praseodymium titanate in Fd-3m
functional: HSE06 hybrid DFT
remark: 4f levels left out
calculated smallest valence-to-conduction band separation at the same k-point: 4.49 eV

RbKSi4O9 in P-1
functional: HSE06 hybrid DFT
calculated smallest valence-to-conduction band separation at the same k-point: 5.65 eV